DFT (r2SCAN) gives the recoil ejection of HfF from the surface of rearranged form of amorphous HfO2 with F, then modified (O replaced by 2 F: 0.8 per nm²) (HfF pushed outward along the surface normal as a whole, 2 Hf-O and 5 Hf-F bonds to the substrate, Hf 1.77 Å under the highest atom, 1.19 nm² surface cell, 0 K) (remark: a learned potential made the glass) a pre-recoil average Bader net charge of the oxygen atoms bonded to it of -1.30 e.